Calculated properties

Pca2_1 HfO2:Sc with 6.25% Sc on the cation sublattice and 1.56% compensating plus 1.56% uncompensated V_O on the O sublattice, stress-free, one quasi-random Hf30Sc2O62 cell, lowest unconstrained path found for polarization reversal in 32 formula units
functional: HSE06 on r2SCAN+rVV10 geometries
remark: not checked against measurements; a path that begins at a vacancy wasn't tried
energy barrier to polarisation reversal, ΔEb: 62.1 meV per formula unit

aluminum-doped tetragonal Hf0.5Zr0.5O2 (space group P42/nmc) with Al on 6.25% of its cation sites and compensating vacancies on 1.56% of its O sites, clamped to the polar phase's (111) plane at +1% biaxial strain, in its own lowest orientation, one quasi-random Hf15Zr15Al2O63 cell
functional: PBEsol
remark: not checked against measurements; the tetragonal cell is distorted, and is tetragonal only on average
calculated band gap (counting any defect levels): 4.05 eV

rutile-type TiO2 with 3 Te substituted for Ti per 8 formula units, one quasi-random cell, stress-free, space group C2
functional: LDA
remark: not checked against measurements
calculated band gap: 1.72 eV

diamond cubic Si (Fd-3m), B on Si's site next to Zn on Si's site, charge 0, spin 1/2, about Cs symmetry, nucleus: B with 3 Si at 2.04 Å, part of the defect, 4.29 Å from the atom with the most spin
functional: DD-PBE0 on HSE06 geometries
remark: the ground state is unsure; probably depends on the cell's size
a_iso(¹¹B): 0.10 MHz
¹¹B anisotropic hyperfine constant b (A∥ = a + 2b): -0.70 MHz
e²qQ/h for ¹¹B: 3.52 MHz
spin density integrated over the atom's Voronoi cell: 0.011 electrons

elementary step *SiCH2CHCH2 → *CH2CHCH2 + *Si on the Ni/Si-terminated (111) facet of NiSi
functional: harmonic transition-state theory on optB88-vdW//rev-vdW-DF2
remark: the same calculation in rev-vdW-DF2 missed its lab check on barriers
log10 of the reverse rate constant in s⁻¹ at 300 °C, per site at unit coverages: 4.5

gaseous OBr2⁻, doublet, anion of: oxygen dibromide
functional: ωB97X-D3(BJ)
harmonic wave number ν̃ of vibration 1 of 3 in order of increasing energy: 91 cm-1
harmonic wave number ν̃ of vibration 2 of 3 in order of increasing energy: 253 cm-1
harmonic wave number ν̃ of vibration 3 of 3 in order of increasing energy: 668 cm-1

the reaction TiBr* → Ti* + Br* on Al-terminated Al3Ti(110)
functional: harmonic transition-state theory on optB88-vdW//rev-vdW-DF2
remark: the same calculation in rev-vdW-DF2 missed its lab check on barriers; the saddle has no imaginary mode on a rigid slab; the program warned about an electronic state
log10 of the reverse rate constant in s⁻¹ at 300 °C, per site at unit coverages: 9.4

amorphous InGaZnO4 quenched at 270 K/ps, Ga atom (bonded to 4 O; 3.06 Å from the defect) at an O vacancy (charge +2; the missing O was bonded to 1 Ga and 2 Zn; nearest metals Ga at 2.0 Å, Ga at 3.0 Å, Zn at 3.0 Å, Zn at 3.0 Å and Ga at 3.1 Å)
functional: HSE06 on r2SCAN geometries
remark: such values missed their lab check; a learned potential made the glass; includes a lasting rearrangement of the glass
C_Q(⁷¹Ga): 26.5 MHz

beta-trisilicon tetranitride (P63/m), titanium interstitial migration, path: the lowest for long-range travel along one line, charge +2
functional: PBEsol
remark: not checked against measurements
activation energy for migration: 0.66 eV
migration volume ΔVm = ∂Em/∂P: 0.0 Å^3

a 4-atom Ag cluster on Mo(110), lowest form found, unreacted with the surface
functional: PBEsol
remark: the same calculation in r2SCAN+rVV10 missed its lab check
energy gain per atom on clustering of isolated adatoms (positive if clustering is favorable): 0.16 eV
E_detach (one atom to an isolated adatom): 0.27 eV
energy per metal atom referenced to the bulk phase of the metal: -0.11 eV
binding energy per atom relative to free atoms (positive = bound): 3.20 eV
fragmentation energy, N → 2 + 2 atoms, both fragments adsorbed: 0.37 eV

Ga(CH3)3/AlN(10-10) (clean surface), coverage 1.08 per nm², intact
functional: ωB97M-V//r2SCAN+rVV10
remark: not checked against measurements; partly dissociated, with a bond stretched by over 18%; at best metastable, as a reacted form is lower in r2SCAN+rVV10
adsorption energy E_ads (negative = exothermic): -2.12 eV

cubic niobium(III) nitride (Fm-3m), in tension along [110], other stresses relaxed
functional: r2SCAN
remark: in r2SCAN the structure is unstable, or nearly so, even before it's strained
volume change at 1% tensile strain: 0.2 %
volume change at 2.5% tensile strain: 0.7 %
volume change at 5% tensile strain: 1.2 %
volume change at 6.2% tensile strain: 1.4 %
volume change at 6.6% tensile strain: 1.4 %
volume change at 6.9% tensile strain: 1.5 %

amorphous phase of In-Ga-Zn-O with 1:3:2 cation stoichiometry, O atom (neighbours Ga at 1.82 Å (which has 4 O), Zn at 1.89 Å (4 O), In at 2.10 Å (5 O); 2.66 Å from the defect) at interstitial H (charge -1; as H on metal; nearest metals Zn at 1.8 Å, In at 1.9 Å, Ga at 2.7 Å, In at 3.2 Å and Ga at 3.2 Å)
functional: LAK ΔSCF on r2SCAN geometries
remark: not checked against measurements; a learned potential made the glass; usually not the lowest form at this charge; without the cell's charged background, about 0.2 eV higher per unit of positive charge
O 1s binding energy relative to the average for oxygen in the defect-free film: -0.79 eV

cleavage of acac* into CH3CCHC(CH3)O* and O* on Al/Rh-terminated RhAl(110), acac: acetylacetonate
functional: optB88-vdW//rev-vdW-DF2
remark: not checked against measurements
ΔrE for separately adsorbed species: -0.17 eV

polar Pca2₁ ZrO2 containing Sr on 3.12% of cation sites together with compensating O-site vacancies on 1.56% of O sites, (111) film at -1% biaxial strain, one quasi-random Zr31SrO63 cell, single domain, axis 1 the long one and 3 along the polarization as counted from fluorite
functional: r2SCAN+rVV10
remark: not checked against measurements
e33 piezoelectric coefficient: -1.88 C m⁻²
e31 piezoelectric coefficient: -1.33 C m⁻²
e32 piezoelectric coefficient: -2.07 C m⁻²
e15 piezoelectric coefficient: -0.20 C m⁻²
e24 piezoelectric coefficient: 0.66 C m⁻²

vapor-phase elimination of atomic Cl from MoO2Cl(OH) to give MoO2(OH)
functional: B2GP-PLYP-D3(BJ)//ωB97X-D3(BJ)
remark: not checked against measurements
BDE at 0 K: 4.40 eV

Sb6 cluster on freestanding monolayer MoS2 with one in 16 top S atoms missing, unreacted with the surface
functional: PBEsol
remark: the same calculation in r2SCAN+rVV10 missed its lab check; only one of the forms has an atom in the vacancy; the flat form isn't level
energy of the heaped or upright form less the flat-lying form: -3.72 eV

amorphous phase of In-Ga-Zn-O with 4:1:1 cation stoichiometry, O atom (neighbours Ga at 1.88 Å (which has 4 O), In at 2.22 Å (6 O), Zn at 2.28 Å (5 O), In at 2.35 Å (6 O)), defect-free, quenched sample 3
functional: HSE06 ΔSCF on r2SCAN geometries
remark: not checked against measurements; a learned potential made the glass
O 1s binding energy relative to the average for oxygen in the defect-free film: 0.02 eV

pair of neutral Be and W atoms in vacuum, lowest electronic state found, relative to the separate atoms
functional: scalar-relativistic ωB97M-V
remark: not checked against measurements; lacks spin-orbit coupling, which matters here
pair interaction energy at an interatomic distance of 1.3 Å: 9.915 eV
pair interaction energy at an interatomic distance of 1.4 Å: 6.501 eV
pair interaction energy at an interatomic distance of 1.5 Å: 4.231 eV
pair interaction energy at an interatomic distance of 1.6 Å: 2.718 eV
pair interaction energy at an interatomic distance of 1.8 Å: 0.729 eV
pair interaction energy at an interatomic distance of 2 Å: -0.590 eV

CoSi2 (Fm-3m), free-standing 3.07 nm thick (111) film, 30 atomic layers, both faces Si-terminated and cut 0.77 Å above the next Co layer, with 8.2 H atoms/nm² adsorbed in an ordered layer on the top face, 300 K, current along [1-21]
functional: RPBE on rescaled r2SCAN geometries
remark: not checked against measurements
ballistic conductance per unit width for a Fermi level shift of -0.2 eV: 29.6 G₀/nm
ballistic conductance per unit width for a Fermi level shift of -0.1 eV: 28.2 G₀/nm
ballistic conductance per unit width for a Fermi level shift of +0.1 eV: 26.8 G₀/nm
ballistic conductance per unit width for a Fermi level shift of +0.2 eV: 25.5 G₀/nm

amorphous phase of In-Ga-Zn-O with 2:1:2 cation stoichiometry, O atom (bonded to 3 In and 1 Zn; 3.48 Å from the defect) at an O vacancy holding two H (charge 0; as two H on metals; the missing O was bonded to 2 In and 2 Zn; nearest metals In at 2.2 Å, In at 2.2 Å, Zn at 2.6 Å, Zn at 3.1 Å and In at 3.7 Å)
functional: r2SCAN
remark: not checked against measurements; a learned potential made the glass; with the core hole its sign may differ
initial-state O 1s core-level shift (CLS) from the mean O binding energy in the defect-free film: 0.30 eV
initial-state O 1s core-level binding energy shift relative to the same atom in the defect-free structure: 0.06 eV

pair of neutral Se and La atoms in vacuum, lowest electronic state found, head-on collision, by centre-of-mass energy
functional: scalar-relativistic r2SCAN
remark: not checked against measurements; r2SCAN's free La atom has a configuration that isn't the lowest in CCSD(T)
minimum internuclear distance at a collision energy of 1 eV: 1.907 angstrom
minimum internuclear distance at a collision energy of 3 eV: 1.851 angstrom
minimum internuclear distance at a collision energy of 10 eV: 1.712 angstrom
minimum internuclear distance at a collision energy of 30 eV: 1.502 angstrom
minimum internuclear distance at a collision energy of 100 eV: 1.207 angstrom

wurtzite-structure (B4) CoO(0001) with 5.7 bridging OH per nm², standing in for the native oxide of cobalt, reaction MoO2Cl2 → MoO2Cl* + Cl* at a full inhibitor layer of acetic acid (bound by AcOH + OH* → C2H3O2* + H2O; 5.7 per nm²), 1.40 nm² cell, gas at 10 Pa
functional: transition-state theory on HSE06-D3(BJ)//r2SCAN+rVV10
remark: not checked against measurements; from a constrained structure, not a true saddle; its electronic state is in doubt; other bonds change too; the product can fall back, so it assumes a further step that takes 1 s; with estimated vibrations
log10 of the site-normalized net reaction rate in s⁻¹ at 250 °C, with competing channels neglected: -18.1
log10 of the site-normalized net reaction rate in s⁻¹ at 400 °C, with competing channels neglected: -16.9
log10 of the site-normalized net reaction rate in s⁻¹ at 550 °C, with competing channels neglected: -16.2

tetragonal tin monophosphide, r2SCAN structure
functional: r2SCAN
areal ballistic conductance for transport normal to the (001) plane: 0.219 ×10¹⁵ S/m²
areal ballistic conductance for transport normal to the (100) plane: 0.775 ×10¹⁵ S/m²
areal ballistic conductance for transport normal to the (110) plane: 0.672 ×10¹⁵ S/m²
areal ballistic conductance for transport normal to the (101) plane: 0.660 ×10¹⁵ S/m²
areal ballistic conductance for transport normal to the (111) plane: 0.627 ×10¹⁵ S/m²